Q: What does DFT (PBEsol) give for MgCdZnSe3 in P63mc?
A: The formation energy per atom is -0.79 eV per atom.